Ti (Im-3m) by GGA-PBE => electronic density of states near the Fermi level (within about 0.2 eV) 2.311 states/eV per atom, average Fermi velocity 2.950 10⁵ m/s